## AgY2NaSe4 (P2/m), at 3 GPa
r²SCAN results
static dielectric constant: 16.1

## CaNiN (P42/mmc)
GGA-PBEsol results
remark: doubtful: two programs disagree under PBEsol
Drude plasma energy (along c): 0.934 eV
resistivity times mean free path, ρλ (along c): 255.3 10⁻¹⁶ Ω m²

## RbPbSbBr5Cl (P1)
r²SCAN results
volume: 40.0 Å³ per atom

## SnSi2 (I-4m2), biaxially strained by -1% in the (001) plane
LMBJ results
calculated band gap: 0.81 eV